Simulation summary

Crystal & System & Method & Remark & Mixing energy relative to isostructural MoTe$_{2}$ and MoSe$_{2}$ sheets [meV/atom] \\
\hline
Mo$_{2}$Te$_{3}$Se & free-standing 2D crystal & DFT (PBE) & doubtful: it includes the strain energy of another functional's geometry & -19.00 \\
Mo3Te5Se & sheet & PET-OMat-S (machine-learned potential) & doubtful: the cell and its end members may not have kept one structure & 6.961 \\
Mo2TeSe3 & sheet & rSCAN & doubtful: it includes the strain energy of another functional's geometry & -19.51 \\
Mo$_{3}$Te$_{2}$Se$_{4}$ & free-standing 2D crystal & WC & doubtful: the cell and its end members may not have kept one structure & 6.658 \\
MoTeSe & free-standing 2D crystal & PET-OMat-S (machine-learned potential) & doubtful: the cell and its end members may not have kept one structure & 10.22 \\
Mo3TeSe5 & sheet & DFT (PBE) & doubtful: the cell and its end members may not have kept one structure & 5.993 \\